GGA-PBEsol run on GaMo2C (C2/m) (remark: doubtful: it relaxed to a cell whose proportions differ from the given one's by over 8%) finished: density of states within about 0.2 eV of the Fermi level = 0.902 states/eV per atom, mean Fermi velocity = 3.496 10⁵ m/s
OFR2 run on CaYPdAg (F-43m) finished: density of states within about 0.2 eV of the Fermi level = 0.616 states/eV per atom, mean Fermi velocity = 6.453 10⁵ m/s
GGA-PBEsol run on ZrLaN2 (R-3m), fixed YZrN2 cell finished: density of states within about 0.2 eV of the Fermi level = 0.229 states/eV per atom, mean Fermi velocity = 8.198 10⁵ m/s, Drude plasma energy (mean over directions) = 5.844 eV, Drude plasma energy (in the basal plane) = 5.599 eV, Drude plasma energy (along c) = 6.305 eV, resistivity times mean free path, ρλ (mean over directions) = 12.44 10⁻¹⁶ Ω m²
LDA run on Sn2Cu2Pd (P-6m2) finished: density of states within about 0.2 eV of the Fermi level = 0.298 states/eV per atom
LDA run on IrWGe (F-43m) finished: density of states within about 0.2 eV of the Fermi level = 0.748 states/eV per atom, mean Fermi velocity = 3.678 10⁵ m/s
rev-vdW-DF2 run on ZrNb3C2N2 (P4/mmm), on the lattice of TiNb3C2N2 finished: density of states within about 0.2 eV of the Fermi level = 0.362 states/eV per atom
r²SCAN run on Hg4STe3 (C2/m), on the lattice of Sn4STe3 finished: density of states within about 0.2 eV of the Fermi level = 0.463 states/eV per atom
rev-vdW-DF2 run on ScBa2O3 (Immm), +1.5% [001] uniaxial strain, lateral dimensions fixed finished: density of states within about 0.2 eV of the Fermi level = 0.130 states/eV per atom, energy relative to the unstrained cell = 2.034 meV/atom, uniaxial stress, positive in tension = 2.202 GPa
GGA-PBEsol run on CdZnLa2 (Pmm2), fixed La2ZnIn cell finished: density of states within about 0.2 eV of the Fermi level = 1.014 states/eV per atom, mean Fermi velocity = 2.870 10⁵ m/s, Drude plasma energy (mean over directions) = 3.635 eV, resistivity times mean free path, ρλ (mean over directions) = 15.24 10⁻¹⁶ Ω m²
WC run on MoRu4Nb3 (P4/mmm), fixed Nb3W4Mo cell finished: density of states within about 0.2 eV of the Fermi level = 1.619 states/eV per atom
r²SCAN run on SrMgAu2In2 (P-3m1) finished: density of states within about 0.2 eV of the Fermi level = 0.360 states/eV per atom
r²SCAN+rVV10 run on PdAu3 (P6_3/mmc), fixed Au3Cu cell finished: density of states within about 0.2 eV of the Fermi level = 0.282 states/eV per atom
HSE06 run on InCuSn2 (P4/mmm) finished: density of states within about 0.2 eV of the Fermi level = 0.323 states/eV per atom
HSE06 run on AlB2-type scandium diboride (P6/mmm), +3% [0001] uniaxial strain, lateral dimensions fixed finished: density of states within about 0.2 eV of the Fermi level = 0.236 states/eV per atom, mean Fermi velocity = 7.237 10⁵ m/s, energy relative to the unstrained cell = 11.08 meV/atom, uniaxial stress, positive in tension = 11.59 GPa
r²SCAN+SOC run on MoTa3 (P4/nmm) finished: density of states within about 0.2 eV of the Fermi level = 1.098 states/eV per atom
TASK run on Zr2InAl (P4/mmm), +0.5% biaxial strain in the (100) plane finished: density of states within about 0.2 eV of the Fermi level = 0.580 states/eV per atom, mean Fermi velocity = 4.599 10⁵ m/s
optB88-vdW run on gamma-TiCu (P4/nmm) finished: density of states within about 0.2 eV of the Fermi level = 0.619 states/eV per atom, mean Fermi velocity = 3.859 10⁵ m/s
r²SCAN run on Ti2YN3 (I4/mmm), P = 3 GPa finished: density of states within about 0.2 eV of the Fermi level = 0.396 states/eV per atom
LDA run on GaSnSb (P-3m1), +3% uniaxial strain along [1-100] finished: density of states within about 0.2 eV of the Fermi level = 0.035 states/eV per atom, energy relative to the unstrained cell = 5.946 meV/atom, uniaxial stress, positive in tension = 2.101 GPa
LDA run on CuAu5 (P4/mmm) finished: density of states within about 0.2 eV of the Fermi level = 0.264 states/eV per atom
GGA-PBEsol run on AlGa2MgLa (I-4m2) finished: density of states within about 0.2 eV of the Fermi level = 0.488 states/eV per atom, shear modulus (Hill average) = 43.83 GPa, Young's modulus (Hill average) = 108.6 GPa, elastic constant C11 = 121.1 GPa, elastic constant C12 = 43.86 GPa, elastic constant C13 = 45.30 GPa
MS-B86bl run on Ru3Sb (P6_3/mmc) finished: density of states within about 0.2 eV of the Fermi level = 1.513 states/eV per atom
r²SCAN+SOC run on SnZnCu2SeTe3 (Cm), biaxial ε∥ = +1%, (001) plane finished: density of states within about 0.2 eV of the Fermi level = 0.049 states/eV per atom
HSE06 run on GeSiC (P3m1) finished: density of states within about 0.2 eV of the Fermi level = 0.152 states/eV per atom